Simulation summary

compound	symmetry	theory	calculated E_gap [eV]
KNaNi2O4	P1	r2SCAN+U	1.44